Cl diffusion along the coincidence interface of Cu(001) with TiN(001), 13:9 heterointerface supercell, azimuthal angle 33.7°, misfit strain of 1.5% and 1.5% accommodated in TiN
functional: r²SCAN
remark: this method missed its lab check; an idealized interface; may depend on the cell's width
change in diffusion activation energy from bulk to boundary (direction of lowest activation energy): -0.62 eV
activation energy in the easiest direction minus the bulk value, plus the segregation energy: -2.56 eV

amorphous In-Ga-Zn oxide (In:Ga:Zn = 2:3:1), O atom (bonded to 4 In; 3.06 Å from the defect) at an O vacancy holding one H (charge +1; as H on metal; the missing O was bonded to 1 In, 2 Ga and 1 Zn; nearest metals Ga at 1.8 Å, Zn at 2.2 Å, In at 2.4 Å, Ga at 3.1 Å and Zn at 3.5 Å)
functional: r²SCAN
remark: such values missed their lab check; a learned potential made the glass; includes a lasting rearrangement of the glass
¹⁷O QCC (C_Q): 1.17 MHz
quadrupole asymmetry parameter η: 0.35